Calculations on La$_{2}$PI$_{2}$ (space group P-3m1) with r2SCAN+rVV10 yield a states at the Fermi level of 0.35 per eV per atom.